Simulation summary

Q: What does HSE give for TiNi2Si2 (space group P4/mbm)?
A: The theoretical electronic band gap is 0.00 eV.